Computed values

compound  symmetry  case  functional  remark  result
ordered Hf0.5Zr0.5O2  Pc, monoclinic  oxygen–zirconium divacancy (V(O)–V(Zr)), on the O site with 1 Hf + 2 Zr neighbours at a mean 2.11 Å, net spin 1 μB at charge -1 and 0 μB at charge -2  DD-r²SCAN  one charge is never the lowest (negative U); the carrier changes its orbital on the way; such barriers missed their lab check, and real ones can be far lower  E_b,n (classical, CC diagram, q = -1 before capture) 1.52 eV; non-radiative electron-capture barrier by Marcus theory, starting from charge state -1 1.66 eV
cubic Y2O3  -  H interstitial (H(i)), net spin 0 μB at charge +1 and 1 μB at charge 0  r²SCAN  one charge is never the lowest (negative U); the host also self-traps holes; such barriers missed their lab check, and real ones can be far lower  E_b,p (classical, CC diagram, q = 0 before capture) 1.98 eV
rutile TiO2  -  Pt on the Ti site (Pt(Ti)), net spin 1 μB at charge +1 and 0 μB at charge 0  DD-r²SCAN  depends on the cell's size; such barriers missed their lab check, and real ones can be far lower  E_b,n (classical, CC diagram, q = +1 before capture) 1.10 eV; non-radiative electron-capture barrier by Marcus theory, starting from charge state +1 1.30 eV
monoclinic HfO2  -  defect pair of N on the O site and N on the O site (N(O)–N(O)), on the O site with 3 Hf neighbours at a mean 2.08 Å and the O site with 3 Hf neighbours at a mean 2.08 Å, net spin 1 μB at charge +1 and 0 μB at charge 0  DD-r²SCAN  it has rearranged away from the named sites; one charge is never the lowest (negative U); such barriers missed their lab check, and real ones can be far lower  E_b,n (classical, CC diagram, q = +1 before capture) 1.72 eV; non-radiative electron-capture barrier by Marcus theory, starting from charge state +1 0.52 eV
argutite (GeO2)  -  Tc on the Ge site (Tc(Ge)), net spin 1 μB at charge +2 and 2 μB at charge +1  r²SCAN  such barriers missed their lab check, and real ones can be far lower  E_b,n (classical, CC diagram, q = +2 before capture) 1.05 eV; non-radiative electron-capture barrier by Marcus theory, starting from charge state +2 1.18 eV; E_b,p (classical, CC diagram, q = +1 before capture) 0.14 eV; hole capture barrier from Marcus theory (initial charge state +1) 0.14 eV
alpha-Al2O3  R-3c  La on Al's site next to a vacancy of O, net spin 0 μB at charge 0 and 1 μB at charge -1  HSE06  such barriers missed their lab check, and real ones can be far lower  E_b,n (classical, CC diagram, q = 0 before capture) 0.00 eV; non-radiative electron-capture barrier by Marcus theory, starting from charge state 0 0.00 eV
rutile SnO2  P42/mnm, tetragonal  Cu on the Sn site (Cu(Sn)), net spin 2 μB at charge -1 and 1 μB at charge -2  HSE06  such barriers missed their lab check, and real ones can be far lower  E_b,n (classical, CC diagram, q = -1 before capture) 0.04 eV; non-radiative electron-capture barrier by Marcus theory, starting from charge state -1 0.04 eV; E_b,p (classical, CC diagram, q = -2 before capture) 0.87 eV; hole capture barrier from Marcus theory (initial charge state -2) 0.71 eV
bixbyite In2O3  -  C on the O site (C(O)), net spin 1 μB at charge +3 and 0 μB at charge +2  HSE06  it has rearranged away from the named sites; a lower state was found; one charge is never the lowest (negative U); the host also self-traps holes; such barriers missed their lab check, and real ones can be far lower  E_b,p (classical, CC diagram, q = +2 before capture) 0.16 eV
gallium arsenide (GaAs)  -  defect pair of Se on the As site and an As monovacancy (Se(As)–V(As)), net spin 1 μB at charge +1 and 0 μB at charge 0  HSE06  one charge is never the lowest (negative U); one vibration describes it poorly; such barriers missed their lab check, and real ones can be far lower  E_b,p (classical, CC diagram, q = 0 before capture) 0.02 eV
gallium phosphide (GaP)  -  Ag on the Ga site (Ag(Ga)), net spin 1 μB at charge -1 and 0 μB at charge -2  r²SCAN  from an extrapolated curve; such barriers missed their lab check, and real ones can be far lower  E_b,p (classical, CC diagram, q = -2 before capture) 0.96 eV
monoclinic Ga2O3  -  Se on the O site (Se(O)), on the O site with 4 Ga neighbours at a mean 2.01 Å, net spin 0 μB at charge +6 and 1 μB at charge +5  DD-r²SCAN  it has rearranged away from the named sites; one charge is never the lowest (negative U); an unsure charge correction; the host also self-traps holes; such barriers missed their lab check, and real ones can be far lower  E_b,p (classical, CC diagram, q = +5 before capture) 0.03 eV
MgO  Fm-3m  Cr on Mg's site, net spin 2 μB at charge +2 and 3 μB at charge +1  DD-r²SCAN  the carrier changes its orbital on the way; from an extrapolated curve; such barriers missed their lab check, and real ones can be far lower  E_b,p (classical, CC diagram, q = +1 before capture) 0.01 eV
beta-SiC  -  Be on the Si site (Be(Si)), net spin 1 μB at charge -1 and 0 μB at charge -2  HISS  from an extrapolated curve; such barriers missed their lab check, and real ones can be far lower  E_b,p (classical, CC diagram, q = -2 before capture) 0.44 eV
indium gallium zinc oxide (InGaZnO4)  P2/m, monoclinic  defect pair of Si on the Ga site and an In monovacancy (Si(Ga)–V(In)), with its cations ordered, on the In site with 6 O neighbours at a mean 2.19 Å, net spin 1 μB at charge +1 and 2 μB at charge 0, in a metastable form at charge +1 and 0  DD-r²SCAN  the same atoms are lower as another defect; may be a broken-symmetry spin state; one charge is never the lowest (negative U); from an extrapolated curve; such barriers missed their lab check, and real ones can be far lower  E_b,n (classical, CC diagram, q = +1 before capture) 1.27 eV; non-radiative electron-capture barrier by Marcus theory, starting from charge state +1 1.99 eV; E_b,p (classical, CC diagram, q = 0 before capture) 0.02 eV; hole capture barrier from Marcus theory (initial charge state 0) 0.04 eV
α-quartz SiO2  P3221  B on Si's site next to Ge on Si's site, net spin 2 μB at charge +1 and 1 μB at charge 0, in a metastable form at charge 0  r²SCAN  one charge would lose its carrier to a band; from an extrapolated curve; such barriers missed their lab check, and real ones can be far lower  E_b,p (classical, CC diagram, q = 0 before capture) 0.24 eV; hole capture barrier from Marcus theory (initial charge state 0) 0.25 eV
monoclinic ZrO2  P21/c  Ni on Zr's site, net spin 1 μB at charge -1 and 2 μB at charge -2  r²SCAN  such barriers missed their lab check, and real ones can be far lower  E_b,n (classical, CC diagram, q = -1 before capture) 0.84 eV; non-radiative electron-capture barrier by Marcus theory, starting from charge state -1 0.98 eV